{"compound": "Mg2 Pd9 Y1", "space_group": "R-3m, #166", "method": "r2SCAN", "resistivity times mean free path along worst axis [×10⁻¹⁶ Ω m²]": 17.1}
{"compound": "Al1 Ni1 Y1", "space_group": "Pbcm, #57", "method": "r2SCAN", "resistivity times mean free path along worst axis [×10⁻¹⁶ Ω m²]": 20.8}
{"compound": "B1 Mo1 V1", "space_group": "Pnma, #62", "method": "r2SCAN", "resistivity times mean free path along worst axis [×10⁻¹⁶ Ω m²]": 20.8}
{"compound": "As1 Fe3 N1", "space_group": "I4/mcm, #140", "method": "r2SCAN", "resistivity times mean free path along worst axis [×10⁻¹⁶ Ω m²]": 47.6}
{"compound": "Ca1 Ga1 Ir1 Zn1", "space_group": "Cmc21, #36", "method": "r2SCAN", "resistivity times mean free path along worst axis [×10⁻¹⁶ Ω m²]": 63.4}
{"compound": "Hf1 Pd5 Sb1", "space_group": "P4/mmm, #123", "method": "r2SCAN", "resistivity times mean free path along worst axis [×10⁻¹⁶ Ω m²]": 51.1}
{"compound": "In2 Pd4 Sc3", "space_group": "P-3m1, #164", "method": "r2SCAN", "resistivity times mean free path along worst axis [×10⁻¹⁶ Ω m²]": 26.4}
{"compound": "Ca2 Ni1 Pt1 Zn1", "space_group": "Imm2, #44", "method": "r2SCAN", "resistivity times mean free path along worst axis [×10⁻¹⁶ Ω m²]": 18.7}
{"compound": "rhombohedral PrNiO3", "method": "r²SCAN+U", "resistivity times mean free path along worst axis [×10⁻¹⁶ Ω m²]": 35.2, "spin polarisation of current [%]": 100}
{"compound": "Ag1 Am1 Ba1 Se3", "space_group": "Cmcm, #63", "method": "r²SCAN+rVV10", "resistivity times mean free path along worst axis [×10⁻¹⁶ Ω m²]": 161, "spin polarisation of current [%]": 100}
{"compound": "Ag1 Sn4", "space_group": "P4/nbm, #125", "method": "r2SCAN", "resistivity times mean free path along worst axis [×10⁻¹⁶ Ω m²]": 12.0}
{"compound": "hafnium diphosphide", "space_group": "I4/mcm, #140", "method": "r2SCAN", "resistivity times mean free path along worst axis [×10⁻¹⁶ Ω m²]": 39.7}
{"compound": "N1 Ni2 Ru1 Zn1", "space_group": "P4/mmm, #123", "method": "r2SCAN", "resistivity times mean free path along worst axis [×10⁻¹⁶ Ω m²]": 33.5, "spin polarisation of current [%]": 18}
{"compound": "Ta3AlC2 MAX phase", "method": "r2SCAN", "resistivity times mean free path along worst axis [×10⁻¹⁶ Ω m²]": 93.8}
{"compound": "B4 Ti1 V3", "space_group": "Pmm2, #25", "method": "r2SCAN", "resistivity times mean free path along worst axis [×10⁻¹⁶ Ω m²]": 22.3}
{"compound": "La2Pd3Si", "space_group": "Pmm2", "method": "r2SCAN", "resistivity times mean free path along worst axis [×10⁻¹⁶ Ω m²]": 22.4}
{"compound": "Ag2 Au2 Zn1", "space_group": "Cmc21, #36", "method": "r2SCAN", "resistivity times mean free path along worst axis [×10⁻¹⁶ Ω m²]": 14.7}
{"compound": "TlMnTeO6", "space_group": "P312", "method": "r2SCAN", "resistivity times mean free path along worst axis [×10⁻¹⁶ Ω m²]": 60.1, "spin polarisation of current [%]": -2}
{"compound": "La4 Sc2 Y5", "space_group": "C2/m, #12", "method": "r2SCAN", "resistivity times mean free path along worst axis [×10⁻¹⁶ Ω m²]": 37.8}
{"compound": "AgTa4S8", "space_group": "P63/mmc", "method": "r2SCAN", "resistivity times mean free path along worst axis [×10⁻¹⁶ Ω m²]": 215}
{"compound": "Au4 In1 Sc5", "space_group": "P4/mmm, #123", "method": "r2SCAN", "resistivity times mean free path along worst axis [×10⁻¹⁶ Ω m²]": 14.8}
{"compound": "Sc2NiIrIn4", "space_group": "Amm2", "method": "r2SCAN", "resistivity times mean free path along worst axis [×10⁻¹⁶ Ω m²]": 20.9}
{"compound": "Al1 Ge1 Mg1", "space_group": "Pnma, #62", "method": "r2SCAN", "resistivity times mean free path along worst axis [×10⁻¹⁶ Ω m²]": 44.7}
{"compound": "Ge1 Sb3 Zr5", "space_group": "P63/mcm, #193", "method": "r2SCAN", "resistivity times mean free path along worst axis [×10⁻¹⁶ Ω m²]": 32.2}
{"compound": "Ni2 Pt9 Zn1", "space_group": "P4/mmm, #123", "method": "r2SCAN", "resistivity times mean free path along worst axis [×10⁻¹⁶ Ω m²]": 13.0}
{"compound": "Al1 Mn1 P1", "space_group": "Pnma, #62", "method": "r2SCAN", "resistivity times mean free path along worst axis [×10⁻¹⁶ Ω m²]": 47.3}
{"compound": "Ge4 In1 La2 Ni3", "space_group": "P-4m2, #115", "method": "r2SCAN", "resistivity times mean free path along worst axis [×10⁻¹⁶ Ω m²]": 41.5}
{"compound": "Zr2ZnIn", "space_group": "P4/mmm", "method": "r2SCAN", "resistivity times mean free path along worst axis [×10⁻¹⁶ Ω m²]": 22.6}
{"compound": "Mg1 Pt9 Zn2", "space_group": "P4/mmm, #123", "method": "r2SCAN", "resistivity times mean free path along worst axis [×10⁻¹⁶ Ω m²]": 8.61}
{"compound": "Pd2 Pt1 Se4", "space_group": "Imma, #74", "method": "r2SCAN", "resistivity times mean free path along worst axis [×10⁻¹⁶ Ω m²]": 38.8}
{"compound": "C1 Cr1 Ga1 Mn1", "space_group": "P63mc, #186", "method": "r2SCAN", "resistivity times mean free path along worst axis [×10⁻¹⁶ Ω m²]": 118}
{"compound": "Ag1 Cu1 La2", "space_group": "Pmn21, #31", "method": "r2SCAN", "resistivity times mean free path along worst axis [×10⁻¹⁶ Ω m²]": 43.4}